Simulation summary

wurtzite gallium(III) nitride (P6$_3$mc, no. 186), In–vacancy complex (In$_{\mathrm{Ga}}$–V$_{\mathrm{Ga}}$), charge -2, spin 1/2, about Cs symmetry, nucleus: Ga with 4 N at 1.85 to 1.99 Å, 3.84 Å from the atom with the most spin, mean of 2 alike by HSE06 (remark: the isotropic part lacks core polarization) => principal ⁶⁹Ga hyperfine value (smallest in size) -5.77 MHz, principal ⁶⁹Ga hyperfine value (middle in size) -6.53 MHz, principal ⁶⁹Ga hyperfine value (largest in size) -6.72 MHz